With MACE-MPA-0 (machine-learned potential), we obtain for AuAl8 (space group I4/mmm) an enthalpy of formation of -0.06 eV/atom.
Calculations on MgTaCo2 (space group Fm-3m) with AM05 (remark: doubtful: it includes the strain energy of another functional's geometry) yield an enthalpy of formation of -0.07 eV/atom.
Calculations on Ba4Cu2Au (space group P-1) (ordered P-1 structure) with DFT (r2SCAN) yield an enthalpy of formation of -0.19 eV/atom.
With PET-MAD-S 1.6+D3(BJ) (machine-learned potential), we obtain for C10H10Br6IN2P (space group C2/m) an enthalpy of formation of -0.16 eV/atom.
With DFT (r2SCAN), we obtain for Ge5Sn (space group Cmmm) (remark: doubtful: it includes the strain energy of another functional's geometry) an enthalpy of formation of 0.53 eV/atom.
With hybrid DFT (HSE06), we obtain for Al4N2PSb (space group Amm2) (remark: doubtful: it includes the strain energy of another functional's geometry) an enthalpy of formation of -0.51 eV/atom.
With DFT (PBEsol), we obtain for SrGeSe2 (space group Pmc21) an enthalpy of formation of -1.14 eV/atom.
With MACE-MPA-0 (machine-learned potential), we obtain for NbCo2Al6 (space group Fmmm) an enthalpy of formation of -0.28 eV/atom.
With vdW-DF-cx, we obtain for GeSc2HfO6 (space group P-6m2) (remark: doubtful: it includes the strain energy of another functional's geometry) an enthalpy of formation of -2.93 eV/atom.
Calculations on Ru8Ag (space group I4/mmm) with DFT (PBEsol) yield an enthalpy of formation of 0.57 eV/atom.
Calculations on Sc4ZrNi5 (space group P4/mmm) with MACE-MPA-0 (machine-learned potential) yield an enthalpy of formation of -0.47 eV/atom.
Calculations on Fe2Co2Sn (space group R-3m) with DFT (LDA) yield an enthalpy of formation of 0.04 eV/atom.
With SCAN+rVV10, we obtain for SrYAuSe3 (space group Cmcm) (remark: doubtful: it includes the strain energy of another functional's geometry) an enthalpy of formation of -1.68 eV/atom.
With r2SCAN+rVV10, we obtain for Sc2CoGa (space group P4/mmm) an enthalpy of formation of -0.56 eV/atom.
Calculations on RhCoAl (space group Fmmm) with DFT (r2SCAN) (remark: doubtful: it includes the strain energy of another functional's geometry) yield an enthalpy of formation of -0.13 eV/atom.
With DFT (r2SCAN), we obtain for CsMoTeO6 (space group P312) an enthalpy of formation of -1.73 eV/atom.
With DFT (r2SCAN), we obtain for NiCr2TiSe6 (space group R3) an enthalpy of formation of -0.81 eV/atom.
With DFT (r2SCAN), we obtain for ordered In0.8Ga0.2P0.2Sb0.8 (space group Imm2) an enthalpy of formation of -0.23 eV/atom.
Calculations on MgBeSnPbAs4 (space group C2) with SCAN (remark: doubtful: it includes the strain energy of another functional's geometry) yield an enthalpy of formation of -0.21 eV/atom.
Calculations on TaCr2B4 (space group Immm) with DFT (r2SCAN) yield an enthalpy of formation of -0.48 eV/atom.
With DFT (PBEsol), we obtain for Ba2UAg2S5 (space group C2/m) an enthalpy of formation of -1.36 eV/atom.
With DFT (LDA), we obtain for half-Heusler TiCoAs an enthalpy of formation of -0.97 eV/atom.
Calculations on VRh (space group Pmma) with hybrid DFT (HSE06) (remark: doubtful: it includes the strain energy of another functional's geometry) yield an enthalpy of formation of -0.41 eV/atom.
With AM05, we obtain for LiZrCu4 (space group F-43m) (remark: doubtful: it includes the strain energy of another functional's geometry) an enthalpy of formation of -0.10 eV/atom.
With DFT (r2SCAN), we obtain for ordered RbMg0.5Zn0.5F3 (space group Fm-3m) an enthalpy of formation of -3.20 eV/atom.
Calculations on Y3Zn2Ga (space group P-3m1) with hybrid DFT (HSE06) yield an enthalpy of formation of -0.51 eV/atom.
With PET-OMAD-S+D3(BJ) (machine-learned potential), we obtain for BeCd3TeS3 (space group Amm2) an enthalpy of formation of -0.61 eV/atom.
Calculations on Lu2Pt (space group Pnma) with PET-MAD-S 1.6 (machine-learned potential) yield an enthalpy of formation of -1.01 eV/atom.
With DFT (PBEsol), we obtain for InB3N3P (space group Amm2) an enthalpy of formation of -0.33 eV/atom.
With DFT (PBEsol), we obtain for ordered Ba0.5Sr0.5Ga2 (space group P2/m) (remark: doubtful: it relaxed to a cell whose proportions differ from the given one's by over 8%) an enthalpy of formation of -0.49 eV/atom.
Calculations on LaCoGa2 (space group Cmcm) with DFT (r2SCAN) yield an enthalpy of formation of -0.48 eV/atom.
With DFT (PBEsol), we obtain for NiAg8In5 (space group Amm2) an enthalpy of formation of -0.02 eV/atom.